amorphous SiO$_{2}$ with one OH group to six Si, containing one interstitial La atom (charge state q = +2, lowest-energy site per supercell, averaged over supercells) was studied in r2SCAN meta-GGA (remark: this method missed its lab check; the glass is a bond-switching model; charge or spin leaves the guest in some cells), where its nearest-neighbor distance of La equals 2.42 Å.